First-principles data

1. monoclinic Ca₂LaYAg₂Te₆ (C2/m): hybrid DFT (HSE06) (remark: doubtful: it includes the strain energy of another functional's geometry) energy of mixing ΔE_mix (reference states: CaLaAgTe₃ and CaYAgTe₃, both in space group Cmcm) -3.886 meV/atom